sodium lithium scandium selenide (NaLiSc2Se4) (I-4, tetragonal) by r2SCAN -> lowest optical phonon at the zone centre (negative if imaginary) 63.14 cm⁻¹, mean electronic relative permittivity 4.438, long-wavelength refractive index (mean over directions) 2.107, birefringence (extraordinary less ordinary index) 0.049
zircon-type scandium orthovanadate (I4_1/amd, tetragonal), pressurized to 8 GPa by vdW-DF2 -> lowest optical phonon at the zone centre (negative if imaginary) 61.41 cm⁻¹
lanthanum cobalt silicide (LaCoSi) (I4_1md, tetragonal), keeping the LaPdSi lattice by MACE-MPA-0 (machine-learned potential) -> lowest optical phonon at the zone centre (negative if imaginary) 51.08 cm⁻¹
Ge3Pb4Sn (P3m1, trigonal) by MACE-MPA-0 (machine-learned potential) -> lowest optical phonon at the zone centre (negative if imaginary) 14.51 cm⁻¹
Ga2AlBN4 (P-42m) by PET-OMat-S (machine-learned potential) -> lowest optical phonon at the zone centre (negative if imaginary) 190.0 cm⁻¹
zinc-blende GaN (F-43m), +1% biaxial strain in the (110) plane by r2SCAN -> lowest optical phonon at the zone centre (negative if imaginary) 530.8 cm⁻¹, mean lattice thermal conductivity at 300 K 190.4 W/(m K), mean lattice thermal conductivity at 300 K with a single isotope of each element 269.3 W/(m K); vs experimental value: unstrained GaN (phase not stated): thermal conductivity = 2.3 W/(cm K), or 230 W/(m K) (single crystal, freestanding bulk, low dislocation density)
intermetallic CoAl2 (Fm-3m, cubic) by HSE06 -> lowest optical phonon at the zone centre (negative if imaginary) 271.0 cm⁻¹
intermetallic LaYInCd (F-43m, cubic) by MACE-MPA-0 (machine-learned potential) -> lowest optical phonon at the zone centre (negative if imaginary) 71.79 cm⁻¹